a-In2O3, O atom (neighbours In at 2.01 Å (which has 6 O), In at 2.10 Å (5 O), In at 2.14 Å (6 O)), pristine, quenched model 5, 1 eV broadening, energies calibrated against the measured ZnO peak by LAK with a full core hole on r2SCAN geometries (remark: not checked against measurements; a learned potential made the glass) -> σ_peak (O K-edge absorption, 1st of 2 peaks) 0.95 Mb, O K-edge XAS peak cross-section (peak 2 of 2) 0.80 Mb
amorphous In-Ga-Zn oxide (In:Ga:Zn = 2:3:1), O atom (neighbours Ga at 2.01 Å (which has 5 O), Ga at 2.03 Å (5 O), In at 2.10 Å (5 O), In at 2.39 Å (6 O)), defect-free, quenched sample 8, 1 eV broadening, energy scale calibrated to ZnO's measured peak by r2SCAN with a full core hole (remark: not checked against measurements; a learned potential made the glass) -> σ_peak (O K-edge absorption, 1st of 4 peaks) 1.21 Mb, O K-edge XAS peak cross-section (peak 2 of 4) 0.74 Mb, O K-edge absorption cross section at the 3rd of 4 peaks 0.66 Mb, O K-edge XAS peak cross-section (peak 4 of 4) 0.42 Mb
amorphous oxide of In and Ga in the atomic ratio 1:2, O atom (neighbours Ga at 1.76 Å (which has 4 O), Ga at 1.77 Å (4 O)), pristine, quenched model 7, 1 eV broadening, energies calibrated against the measured ZnO peak by r2SCAN with a full core hole (remark: not checked against measurements; a learned potential made the glass) -> σ_peak (O K-edge absorption, 1st of 3 peaks) 0.95 Mb, O K-edge XAS peak cross-section (peak 2 of 3) 0.51 Mb, O K-edge absorption cross section at the 3rd of 3 peaks 0.39 Mb
amorphous oxide of In and Zn in the atomic ratio 1:5, O atom (neighbours Zn at 1.89 Å (which has 4 O), Zn at 1.91 Å (4 O), Zn at 1.93 Å (4 O)), pristine, quenched model 1, 1 eV broadening, energies calibrated against the measured ZnO peak by LAK with a full core hole on r2SCAN geometries (remark: not checked against measurements; a learned potential made the glass) -> σ_peak (O K-edge absorption, 1st of 3 peaks) 0.96 Mb, O K-edge XAS peak cross-section (peak 2 of 3) 0.70 Mb, O K-edge absorption cross section at the 3rd of 3 peaks 0.56 Mb